First-principles data

V_O with added N near the a-Al2O3/a-InGaZn4O7 interface, 6.4 Å into the amorphous InGaZn4O7 from interface 1 by r2SCAN (remark: one site in one model; a metastable level in HSE06; the glass itself may hold the carrier; includes a wider rearrangement of the stack; the same calculation in HSE06 missed its lab check) → (+1/0) charge transition level above the a-InGaZn4O7 VBM 0.82 eV
gallium substituting for hafnium near the interface of amorphous HfO2 on amorphous InGaZn4O7, 0.7 Å into the amorphous HfO2 from interface 1, at a site bonded to 5 O by HISS (remark: one site in one model; a metastable level in HSE06; the same calculation in HSE06 missed its lab check) → (+1/0) charge transition level above the a-InGaZn4O7 VBM 2.09 eV, (0/-1) charge transition level above the a-InGaZn4O7 VBM 1.46 eV